Computed values

Within HISS, the N_O defect in a-In-Ga-O (In/Ga = 2/1) (at an O site originally bonded to In at 2.08 Å, In at 2.14 Å, In at 2.15 Å, In at 2.40 Å, Fermi level at the conduction band minimum, against ½N2 and ½O2) (remark: a learned potential made the glass; not checked against measurements, and a related check on crystals missed; one site in one model) is found to have a formation energy at charge +1 of 6.73 eV and a formation energy at charge -1 of 3.92 eV.